formula  symmetry  case  theory  remark  result  observed
SrPtGa6  P4/mmm  -  PBEsol  -  density of states within about 0.4 eV of the Fermi level 0.292 states/eV per atom  -
HfNb3CN2  C2  B(C) center, 1 out of 5  SevenNet-0 (machine-learned potential)  -  substitution energy -0.24 eV  -
Ta7Mo  Pmmm  neutral Ta(Mo) center, 32-atom cell, Mo-rich growth conditions  SevenNet-l3i5 (machine-learned potential)  -  formation energy 0.49 eV  -
ordered HgS0.4Te0.6(100)  I-4m2  8.9-Å-thick slab  rMS-RPBEl  doubtful: the cells may differ in a second way, such as a distortion that only some of them made, so their differences needn't come from the stated change  electron affinity 4.41 eV  -
Sc3RhGaAl2Sn2  Amm2  -  PBEsol  -  density of states within about 0.2 eV of the Fermi level 0.328 states/eV per atom; shear modulus (Hill average) 58.69 GPa; Young's modulus (Hill average) 145.7 GPa; Poisson's ratio (Hill average) 0.241; longitudinal speed of sound in a polycrystal 5.439 km/s; transverse speed of sound in a polycrystal 3.176 km/s  -
Ca5Au4Ge  P4/mmm  -  r2SCAN  -  formation energy -0.78 eV/atom  -
Ca6Ag16N  Im-3m  neutral C(i) center, simulation box of 46 atoms  r2SCAN  -  largest shift of a host atom 0.648 Å  -
Mg11ScB4N12  Cm  close pair  optPBE-vdW  doubtful: it includes the strain energy of another functional's geometry  interaction energy of the pair (negative for attraction) -0.012 eV  -
Nb2WGe2  P4/mbm  -  HSE06  -  volume 16.0 Å³/atom  -
Ta4Al2CN(11-20)  P-3m1  4.5-Å-thick slab  r2SCAN  -  density of states within about 0.2 eV of the Fermi level 0.435 states/eV per atom  -
SnCd3Se4  I-42m  -  HSE06  -  calculated band gap 1.61 eV  -
Ba3IrO7  P4/mbm  -  r2SCAN  -  spin polarisation near the Fermi level 52.79 %; largest spin moment on one atom 0.509 μB  -
gamma-indium monoselenide  R3m  Sr(In) center (site 1 of 2), 1 out of 14  HSE06+D3(BJ)  -  calculated widest gap near the Fermi level 0.492 eV; calculated gap between filled and empty levels 0.000 eV  undoped InSe (γ, R3m): band gap = 1.25 eV (single crystal, 298 K, PL peak energy, exfoliated multilayer flake about 20 nm thick, photoluminescence)
CaPd2NiGa4(10-10)  R-3m  4.8-Å-thick slab  PBEsol  -  surface energy 1.19 J/m2  -
ordered Ga0.25Al0.75As0.75Sb0.25  Amm2  Be(Al) center (next to 2 As and 2 Sb), 1 out of 12  BEEF-vdW  -  calculated gap between filled and empty levels 0.000 eV  -
Zr3Se  I-4  (110) surface, 7.8 Å film  r2SCAN  -  work function 3.23 eV  -
Ir2CoNi(100)  I-4m2  3.6-Å-thick slab  HSE06  -  work function 5.05 eV  -
SiO2 (silica)  Ibam  Be(Si) center (site 2 of 2), 1 out of 12  SOGGA  -  calculated widest gap near the Fermi level 5.047 eV; calculated gap between filled and empty levels 0.162 eV  undoped SiO2 (phase not stated): band gap = 9.0 eV (indirect)
kesterite CZTS  -  Ge(Zn) center, 1 out of 4  GW (G₀W₀@r2SCAN)  doubtful: the step to a band edge, which was taken from another method's bands, may not hold here  calculated widest gap near the Fermi level 0.489 eV; calculated gap between filled and empty levels 0.489 eV  -
MgInAsSe  R3m  -  PBEsol  -  volume 27.5 Å³/atom  -
RbGeO6I(11-20)  P312  10.1-Å-thick slab  r2SCAN+D3(BJ)  -  calculated band gap 1.75 eV  -
MgIrGe  P4/nmm  -  SCAN+rVV10  doubtful: it includes the strain energy of another functional's geometry  formation energy -0.53 eV/atom  -
Zn4TeSSe2  Pm  -  PBEsol  -  volume 22.9 Å³/atom  -
ordered Mg0.5Hg0.5Te(100)  Pmn21  4.6-Å-thick slab  r2SCAN  -  ionization energy 5.68 eV  -
trigonal Se  P3121  Mn substituting for Se, 11.1% Mn  rVV10  -  net spin moment of the cell 3 μB; largest spin moment on one atom 2.812 μB  -
CaCrF5  C2/m  Fe substituting for Cr (site 1 of 2), 1 in 4  r2SCAN  -  lattice constant a 7.565 Å; lattice constant b 8.164 Å; lattice constant c 7.567 Å; mean distance from the doped site to its 6 nearest neighbours 1.926 Å; change in volume per atom 0.464 %  -
Pd7CuP2  I4/mmm  -  PBEsol  -  lowest optical phonon at the zone centre (negative if imaginary) 63.72 cm⁻¹  -
orthorhombic calcium titanate  -  Bi(Ca) center, 12.5% Bi substitution  PBEsol  doubtful  net spin moment of the cell 0.158 μB; largest spin moment on one atom 0.018 μB  -
Sc2Pt4AlGe(010)  Amm2  8.8-Å-thick slab  MACE-MPA-0 (machine-learned potential)  -  surface energy 1.56 J/m2  -
ZrTa2SiC4(11-20)  P3m1  6.7-Å-thick slab  r2SCAN  -  calculated band gap 0.43 eV  -
BaTaSe3  P63/mmc  -  PBEsol  -  density of states within about 0.4 eV of the Fermi level 0.349 states/eV per atom  -
Rb2AcOsO6  Fm-3m  (110) surface, 12.3 Å film  rMS-RPBEl  doubtful: it includes the strain energy of another functional's geometry  surface energy 0.62 J/m2  -